At the RPBE level, ordered Zr₀.₅Ti₀.₅Ta₂Si₆ (No. 3) (remark: doubtful: it includes the strain energy of another functional's geometry) shows a ΔE_f of -0.5 eV/atom. According to SevenNet-l3i5 (machine-learned potential), RuSr₂O₂S₂ (No. 44) has a ΔE_f of -1.5 eV/atom. According to MACE-MPA-0 (machine-learned potential), TiWP₂Cl₂ (No. 187) (remark: doubtful: it includes the strain energy of another functional's geometry) has a ΔE_f of -0.1 eV/atom. According to PET-OMat-S+D3(BJ) (machine-learned potential), ZrSiC2 (P3m1) (P3m1 order with 12% unlike pairs) has a ΔE_f of -0.1 eV/atom.